Computed values

| compound | functional | interface energy [J/m²] |
|---|---|---|
| interface between Sr5Si3 and Si (110), with interfacial Pt | r2SCAN meta-GGA | -0.29 |
| interface between C49-TiSi2 and Si (110), with interfacial Al | r2SCAN meta-GGA | 1.20 |
| interface between Cu and CdS (000-1) | r2SCAN meta-GGA | 0.84 |
| interface between VSi2 and Si (100), with interfacial Pd | r2SCAN meta-GGA | 1.35 |